First-principles data

Crystal; System; Functional; Remark; ¹⁷O quadrupole coupling constant (C_Q) [MHz]
amorphous gallium zinc oxide with an atomic Ga:Zn ratio of 2:1; O atom (bonded to 2 Ga and 1 Zn at 1.80 to 1.93 Å), defect-free, quenched sample 4; HSE06 on r²SCAN geometries; "such values missed their lab check; a learned potential made the glass"; 5.47
amorphous indium zinc oxide with an atomic In:Zn ratio of 2:1; "O atom (bonded to 3 In and 1 Zn; 2.86 Å from the defect) at an O vacancy holding one H (charge +1; as H on metal; the missing O was bonded to 3 In and 1 Zn; nearest metals In at 2.0 Å, Zn at 2.2 Å, In at 2.2 Å, In at 2.7 Å and Zn at 3.3 Å)"; HSE06 on r²SCAN geometries; "such values missed their lab check; a learned potential made the glass"; -2.62